formula & space group & method & color coordinate L* & color coordinate a* & b* value & C*ab \\
\hline
CoIrSc₂ & P4/mmm & DFT-r2SCAN & 72 & 5 & -1 & 5 \\